According to DFT (r2SCAN), the (001) surface of TlHf2ZrS6 (space group Cm) (another cut) has a surface energy of 0.14 J/m2.